Calculated properties

compound; case; theory; remark; result
polar orthorhombic Hf0.5Zr0.5O2 (space group 29) with cation-site Mg at 3.12% and compensating O vacancies on 1.56% of the O sublattice; (001) film with ε_xx = ε_yy = -2% in the film plane, one quasirandom Zr16Hf15MgO63 supercell, monodomain, index 1 for the long axis, index 3 for the polarization direction relative to fluorite; DFT-LDA; not checked against measurements; "second-order elastic constant C11 445 GPa; second-order elastic constant C22 403 GPa; second-order elastic constant C33 426 GPa; second-order elastic constant C23 158 GPa; second-order elastic constant C13 153 GPa; second-order elastic constant C12 211 GPa"
β-gallia; interstitial H (H_{i}) diffusion, path: the lowest for long-range travel along one line, charge +1; DFT (PBEsol); not checked against measurements; "lowest principal component of the activation elastic dipole tensor, transition state minus the orientation average of the ground state (positive if the crystal expands) -7.2 eV; intermediate principal value of the saddle-point elastic dipole tensor relative to the orientation-averaged ground state (positive = expansive) -1.8 eV; highest principal value of the activation elastic dipole tensor (saddle point minus orientation-averaged ground state, positive for expansion) 1.0 eV"
bare TiN(100) surface; "reaction RuCp2 → C10H9Ru* + H* (by C-H scission, on the surface's metal atoms; RuCp2 = bis(cyclopentadienyl)ruthenium) at a full inhibitor layer of acetylacetone (enol) (bound by Hacac → C5H7O2* + ½ H2; 3.4 per nm²), in-plane cell area 1.78 nm², pressure of the gas 10 Pa"; transition-state theory on rev-vdW-DF2//r2SCAN+rVV10; "not checked against measurements; from a constrained structure, not a true saddle; with estimated vibrations"; log10 of the rate constant from the adsorbed state in s⁻¹ at 250 °C -41.5
cyclo[C(CHCH)CCCHCH]* → cyclo[C(CHC)CCCHCH]* + H* on Ru(10-15); -; harmonic transition-state theory on RPBE//rev-vdW-DF2; -; "log10 k_f(200 °C) in s⁻¹ 8.6; log10 k_f(300 °C) in s⁻¹ 9.4; log10 k_f(400 °C) in s⁻¹ 10.0; log10 of the reverse rate constant in s⁻¹ at 300 °C, per site at unit coverages 5.3"
a shorted capacitor of polar (Pca21) Hf0.5Zr0.5O2 (111) between Ru(0001) electrodes; 4 cation planes thick, ordered alloy, hcp Ru strained to fit the film, abrupt single-domain model, polarization counted from cubic fluorite; r2SCAN+rVV10; not checked against measurements; average out-of-plane polar off-centering of cations relative to anions in the bulk 0.17 Å
amorphous In-Ga-Zn-O (In:Ga:Zn = 2:1:1); "O atom (neighbours Ga at 2.03 Å (which has 5 O), In at 2.03 Å (4 O), In at 2.14 Å (5 O), In at 2.39 Å (7 O); 2.75 Å from the defect) at an O vacancy (charge +2; the missing O was bonded to 3 In and 1 Zn; nearest metals In at 2.4 Å, Zn at 2.5 Å, In at 2.6 Å, In at 2.6 Å and In at 3.4 Å)"; LAK with a full core hole on r2SCAN geometries; "such values missed their lab check; a learned potential made the glass"; "chemical shift of the O K absorption edge onset vs. the same atom with the defect absent -0.21 eV; O K-edge absorption centroid shift relative to the same atom without the defect -0.18 eV"
pyrite-type rhodium ditelluride; r2SCAN-optimized geometry; r2SCAN+SOC + Boltzmann transport with a constant mean free path; not checked against measurements; "[ρ(B) − ρ(0)]/ρ(0) (orbital, B ⊥ J, mean of three axes, Bλ = 100 T nm) 2.3 %; [ρ(B) − ρ(0)]/ρ(0) (orbital, B ⊥ J, mean of three axes, Bλ = 1000 T nm) 54 %; orbital contribution to the longitudinal magnetoresistance at Bλ = 100 T nm, averaged over x, y and z 0.68 %; orbital contribution to the longitudinal magnetoresistance at Bλ = 1000 T nm, averaged over x, y and z 16 %"
the gas-phase ion-pair formation e⁻ + Si(SiH3)F3 → Si(SiH3)F2⁺ + F⁻ + e⁻; -; r2SCAN-D4//ωB97X-D3(BJ); not checked against measurements; E_th (thermochemical, 0 K) 11.02 eV
indium gallium oxide (amorphous, 1 In per 2 Ga); "O atom (neighbours Ga at 1.81 Å (which has 4 O), In at 1.98 Å (4 O); 2.3 Å from the defect) at an O vacancy (charge +1; the missing O was bonded to 2 In and 1 Ga; nearest metals Ga at 1.9 Å, In at 2.1 Å, In at 2.7 Å, Ga at 3.5 Å and Ga at 3.5 Å)"; r2SCAN meta-GGA; "a learned potential made the glass; this form is never the stable one in HSE06"; "s-orbital spin population in the atom's PAW sphere 0.003 electrons; p-projected spin density integrated over the atomic PAW sphere 0.038 electrons"
elementary step *SiCl3OC(CH3)(CHC(CH3)(O)) → *acac + *SiCl3 over CoSi2(111) (Si-terminated); acac: acetylacetonate; rev-vdW-DF2; "not checked against measurements; a lower, chelated state may have been missed"; energy change of the surface reaction, each species adsorbed on its own -0.40 eV
hydroxylated anatase TiO2(001), with 4.7 terminal OH per nm²; reaction O-H* + SiCl4 → O-SiCl3* + HCl (first ligand exchange), 1.28 nm² cell; r2SCAN+rVV10; -; Si-O internuclear distance across the new bond in the optimized product structure 1.62 Å
polar orthorhombic HfO2 (space group 29) with cation-site Ca at 3.12% and compensating O vacancies on 1.56% of the O sublattice; film constrained in plane to the (111) net of the polar phase, biaxially strained by -3%, own lowest-energy orientation, alloy modeled by one Hf31CaO63 SQS; DFT-LDA; not checked against measurements; theoretical band gap (counting any defect levels) 3.64 eV